Simulation summary

1. rhombohedral CaAgSeBr (space group #166): r2SCAN-L mean electron effective mass 0.37 electron masses
2. AgAu5TaNbS8 (space group P-4m2): r2SCAN mean electron effective mass 0.28 electron masses
3. HgGaAlSeTe3 (space group P1): mBEEF mean electron effective mass 0.17 electron masses
4. cubic Mg4SnGeO8 (space group #216): HLE16 mean electron effective mass 0.40 electron masses